Simulation summary

We ran PET-OMat-S (machine-learned potential) on Li2PbNP [P4/mmm] and found that its formation energy from the elements is -0.01 eV per atom. When PbTiN₂ [No. 166] is calculated with DFT-PBE, the formation energy from the elements is -0.37 eV per atom. We ran LAK on HfVN₂ [No. 123] (ferromagnetic configuration) (remark: doubtful) and found that its formation energy from the elements is -1.57 eV per atom. We ran DFT-PBE on In2TeO [Ima2] and found that its formation energy from the elements is -0.57 eV per atom. When Mn3Ga [Pm-3n] is calculated with DFT-r2SCAN (remark: doubtful), the formation energy from the elements is -0.04 eV per atom. When Ga₂AlBAs₄ [No. 25] is calculated with r2SCAN+D4 (remark: doubtful: it includes the strain energy of another functional's geometry), the formation energy from the elements is 0.25 eV per atom. When In₂GaSb₂As [No. 44] is calculated with DFT (LDA), the formation energy from the elements is -0.11 eV per atom. We ran SevenNet-l3i5+D3(BJ) (machine-learned potential) on ice XI (water) and found that its formation energy from the elements is -1.07 eV per atom. Measurements on H2O (ice I (hexagonal), P63/mmc) find a formation enthalpy of -292.72 kJ/mol (273 K). When calcium titanate (CaTiO₃) [No. 99] is calculated with DFT-PBEsol, the formation energy from the elements is -3.20 eV per atom. In the lab, CaTiO3 (Pnma) shows a formation enthalpy of -1658.5 kJ/mol (298 K). When Cd₂ZnS₃ [No. 156] is calculated with MS2 (remark: doubtful: it includes the strain energy of another functional's geometry), the formation energy from the elements is -0.67 eV per atom. When Sr₂NiP₂O₈ [No. 12] is calculated with PBE+U, the formation energy from the elements is -2.92 eV per atom. We ran DFT-PBE on molybdenum dioxide (MoO₂) [No. 87] and found that its formation energy from the elements is -1.68 eV per atom. Measurements on MoO2 (P21/c) find a formation enthalpy of -588 kJ/mol (298 K).